Computed values

NbTiP₂(100) surface (Imm2), 5.0 Å thick film
functional: rev-vdW-DF2
near-Fermi-level density of states (DOS, window half-width ≈ 0.2 eV): 0.784 states/eV per atom